* anatase titanium(IV) oxide, vanadium dopant on a titanium site, charge 0, spin 1/2, about Cs symmetry, nucleus: O with 2 Ti at 1.88 to 1.90 Å and 1 V at 2.08 Å, 2.08 Å from the atom with the most spin: hybrid DFT (HSE06) smallest-magnitude principal value of the ¹⁷O hyperfine tensor 2.91 MHz, intermediate-magnitude principal value of the ¹⁷O hyperfine tensor 4.10 MHz, principal component of A(¹⁷O) with the largest absolute value -5.96 MHz, core correction A1c to the ¹⁷O Fermi-contact hyperfine coupling 1.30 MHz
* hydroxylated monoclinic HfO2(-111), with 2.3 terminal OH and 2.3 bridging OH per nm², surface Hf atom (bonded to 6 O, and to N of the adsorbate; 1.5 Å below the adsorbate-free surface's top heavy atom) beside the adsorbed product of the step O-H* + SiH2(NEt2)2 → O-SiH2(NEt2)* + HNEt2, coverage 0.76 per nm²: r²SCAN on r²SCAN+rVV10 geometries (remark: the product may have lower forms) Bader atomic charge q(Hf) in the electronic ground state 2.66 e, final-state partial charge on Hf from Bader analysis, including the charge of the core hole 2.77 e
* corundum (aluminum(III) oxide), defect pair of a silicon dopant on an aluminum site and hydrogen at an interstitial site, M_tot = 1 μ_B at q = -1, M_tot = 0 μ_B at q = -2, metastable state at q = -2: r²SCAN + one-dimensional multiphonon theory with HSE06 coupling (remark: such values missed their lab check badly, and real capture can be far faster) electron capture cross-section σn at 300 K via direct multiphonon emission, defect charge q = -1 before capture 3.3e-18 cm²
* clean Si(001)-2×1, strained by +3.0% in its plane, reaction Sb (adatom) + Si (top layer) → Sb (top layer) + Si (adatom) (an adatom's exchange into the top layer), 2.51 nm² cell: RPBE//r²SCAN+rVV10 (remark: not checked against measurements; a bare dimer is flat rather than buckled in some state; a structure isn't fully relaxed; its electronic state is in doubt; on this stretched face a flat dimer may be lower) ΔrE 0.42 eV
* decomposition of surface-bound N2O to surface-bound NO and N on Ir(111) with 7.8 coadsorbed Cl atoms per nm², A = 1.03 nm²: RPBE//rev-vdW-DF2 (remark: the search may have missed a lower arrangement of the layer; an earlier saddle may be higher) activation energy from the adsorbed reactant 1.70 eV, saddle-point energy with respect to the gaseous reactant 1.76 eV
* SiO2 on the {0001} faces of 4H-SiC, Si atom (bonded to 4 C at 1.81 to 1.90 Å; bonded to the added C; 5.8 Å into the 4H-SiC from the interface at the Si face (0001) of 4H-SiC) at interstitial C (charge -2; 6.6 Å into the 4H-SiC from the interface at the Si face (0001) of 4H-SiC) in a stack: r²SCAN ΔSCF on HSE06 geometries (remark: atoms' shifts narrowly missed their lab check; one small model of the interface; the frozen core made Si's shifts 12% too large in test molecules) ΔBE(Si 2p) vs. the interior average of defect-free 4H-SiC -1.09 eV
* beta-trisilicon tetranitride in P6_3/m, carbon dopant on a silicon site, total magnetic moment 0 μB for q = -2 and 1 μB for q = -3: hybrid DFT (HSE06) (remark: one charge is never the lowest (negative U); other motions may carry the capture; one vibration describes it poorly; from an extrapolated curve; such barriers missed their lab check, and real ones can be far lower) nonradiative hole capture barrier in the Marcus approximation, charge state -3 before capture 1.04 eV
* tungsten silicide in I4/mmm, free-standing [110] nanowire (d = 2 nm), W36Si70 per period, 106 atoms in total: PBEsol on rescaled r²SCAN geometries (remark: not checked against measurements) per-atom excess energy E_exc vs. bulk (0 K, extra atoms vs. W metal) 0.469 eV atom⁻¹, nominal-area surface energy γ (0 K, excess atoms at the chemical potential of bulk W metal) 2.80 J/m^2